First-principles data

crystal, symmetry, theory, result, expt.
triclinic C₁₂H₃₄Cl₂N₄O₂P₂Pt, P-1, r2SCAN+rVV10, "electrons per atom (filled shells, C 2p) 3.1; band centre from the valence band top (filled shells, C 2p) -4.66 eV; electrons per atom (filled shells, P 3p) 2.4; band centre from the valence band top (filled shells, P 3p) -3.39 eV; electrons per atom (filled shells, O 2p) 5.0; band centre from the valence band top (filled shells, O 2p) -3.69 eV", -
tetragonal MnRh₆Pd, P4/mmm, DFT-r2SCAN, energy of formation -0.1 eV per atom, -
monoclinic YSe₃O₉, Cc, DFT-HSE06, sizes of the largest moments within atomic spheres (O) 0.30 μB, -
MgB2C2, Pnnm, DFT-r2SCAN, quadrupole coupling size (B) 3.13 MHz; highest NQR line (B) 1.57 MHz; field gradient Vzz (C) 2.37 ×10²¹ V/m²; field gradient's asymmetry (C) 0.05, -
Sr7Hf(BO3)6, R-3, DFT-r2SCAN, bulk modulus 43 GPa, -
MgIn2S4, P-1, r2SCAN+rVV10, gap slope with pressure 46.3 meV/GPa; calculated gap slope with log volume -1.78 eV; hydrostatic bulk modulus 38.3 GPa, -
alpha-quartz GeO2, P3121, DFT-r2SCAN, bulk modulus 42 GPa, "bulk modulus 39.1 GPa (quartz structure, isothermal, neutron diffraction compression)"
Ta2Co2Zn, P4/mbm, DFT-r2SCAN, net moment 0.0 μB per atom, -
CsLiNbCl6, P-31c, r2SCAN+rVV10, effective density of valence states at 300 K 1.3e+21 per cm³; distance to the next valence band of its spin 0.00 eV; distance to the valence top of the other spin 2.58 eV, -
tetragonal YRu₂Zn₂C, P4/mmm, DFT-r2SCAN, reflectance (450 nm) 46 %; reflectance (550 nm) 52 %; reflectance (633 nm) 50 %; reflectance (650 nm) 50 %, -
tetragonal Pr₂O₂IBr, P4mm, r2SCAN+rVV10, nearest neighbours (Pr–O) 2.36 Å; nearest neighbours (Pr–Br) 3.27 Å; nearest neighbours (Pr–I) 3.45 Å, -
tetragonal Mg₅Zn₂In, I4/mcm, DFT-r2SCAN, quadrupole coupling size (In) 145 MHz; highest NQR line (In) 24.1 MHz, -
monoclinic Na₃Li₂PuO₆, C2/m, DFT-r2SCAN, "sizes of spin moments (with spin-orbit coupling, Pu) 1.08 μB; net spin moment (with spin-orbit coupling) 0.97 μB per formula unit", -
tetragonal Ti₂Mo, I4/mmm, DFT-r2SCAN, mean Bader charge (Ti) 0.84 e; mean Bader charge (Mo) -1.69 e, -
orthorhombic NiPd₃O₆, Cmmm, r2SCAN+U shifted to the HSE06 gap, refractive index at 589 nm (along a) 4.03; refractive index at 589 nm (along b) 4.22; refractive index at 589 nm (along c) 3.75, -
rhombohedral Ta₂NiAl₃, R-3m, DFT-r2SCAN, unscreened plasma energy of free electrons 3.55 eV; least unscreened plasma energy over polarisations 3.43 eV; lowest plasmon 19.63 eV; sunlight absorbed by an opaque piece 46 %; daylight through a 10 nm film 24 %; width of hyperbolic range 0.00 eV, -
monoclinic La₄Pd₂Cu₅, P2/m, DFT-r2SCAN, mean Bader basin volume (La) 23.1 Å³; mean Bader basin volume (Pd) 23.2 Å³; mean Bader basin volume (Cu) 21.2 Å³, -
tetragonal Sr₂TaNb₄O₉, P4/mmm, DFT-r2SCAN, bulk modulus 199 GPa, -
cubic La₂₁Fe₈C₁₂Sb₇, Fm-3m, DFT-r2SCAN, "electrons per atom (filled shells, La 5d) 2.1; band centre from the Fermi level (filled shells, La 5d) -2.09 eV; electrons per atom (filled shells, La 4f) 0.2; band centre from the Fermi level (filled shells, La 4f) -1.77 eV; electrons per atom (filled shells, Fe 3d) 6.6; band centre from the Fermi level (filled shells, Fe 3d) -2.60 eV", -
rhombohedral YTi₂Zn₉, R-3m, DFT-r2SCAN, magnetisation 0.18 T; spin polarisation at Fermi level -4 %, -
orthorhombic Sr₃GeSe₄, Pmn2₁, r2SCAN+rVV10, energy above hull 49 meV/atom; cohesive energy 4.40 eV/atom; density 4.60 g/cm³, -
Nb3V3Rh2, R32, DFT-r2SCAN, interband ε2 (0.5 eV) 113; interband ε2 (0.75 eV) 87; interband ε2 (1 eV) 60; interband ε2 (1.25 eV) 56; interband ε2 (1.5 eV) 56; interband ε2 (2 eV) 42, -
trigonal HgTeF₆, P-31c, DFT-r2SCAN, volume 17 Å³ per atom, -
tetragonal Ba₂PoF₂, I4/mmm, r2SCAN+rVV10, mean electron mass 0.67 electron masses, -
tetragonal Rb₂TlAg₂Br₇, I4/mmm, r2SCAN+rVV10, states at the Fermi level per eV per atom of its element (Tl 6s) 0.00; states at the Fermi level per eV per atom of its element (Tl 6p) 0.001; states at the Fermi level per eV per atom of its element (Ag 4d) 0.29; states at the Fermi level per eV per atom of its element (Br 4p) 0.21, -
tetragonal MoFeRh₆, P4/mmm, DFT-r2SCAN, largest spin moment within a sphere 3.44 μB, -
trigonal TlPtIO₆, P312, DFT-r2SCAN, energy of formation -0.5 eV per atom, -
hexagonal HfInH, P-6m2, DFT-r2SCAN, mean Bader basin volume (Hf) 15.4 Å³; mean Bader basin volume (In) 25.8 Å³; mean Bader basin volume (H) 6.0 Å³, -
monoclinic TaMn₂Pt₈, C2/m, DFT-r2SCAN, "sizes of spin moments (with spin-orbit coupling, Mn) 4.01 μB", -
C17H15IO2S, P-1, r2SCAN+rVV10, volume 10 Å³ per atom, -
orthorhombic Cs₂BeHfTe₄, Fddd, r2SCAN+rVV10, energy of formation -1.0 eV per atom, -
rhombohedral KNa₂PuI₆, R3, DFT-HSE06, calculated least direct gap 2.93 eV, -